crystal & system & method & remark & E$_{a}$(from adsorbed state, 250 °C) in the Arrhenius rate law [eV] & log10 of the frequency factor for reaction of the adsorbed molecule in s⁻¹ at 250 °C & base-10 logarithm of the unimolecular rate constant from the adsorbed state in s⁻¹ at 250 °C & base-10 logarithm of the reverse rate coefficient in s⁻¹ at 250 °C & k$_{B}$ T² d ln k$_{des}$/dT for the gaseous product at 250 °C [eV] & log10 of the prefactor of desorption of the gaseous product in s⁻¹ at 250 °C \\
\hline
amorphous Al2O3 with 7.2 OH per nm² & reaction C3H9OSi* + H2 → C3H10OSi + H* at a full inhibitor layer of (diethylamino)trimethylsilane (bound by SiMe3(NEt2) + H* → SiC3H9* + C4H11N; 2.7 per nm²), 1.11 nm² cell, gas at 10 Pa & transition-state theory on r²SCAN+rVV10 & this method missed its lab check on layers' densities and losses; one patch of a glass that a learned potential made; the slab has a lower form & 1.62 & 10.2 & -5.4 & 8.1 & 1.15 & 18.4 \\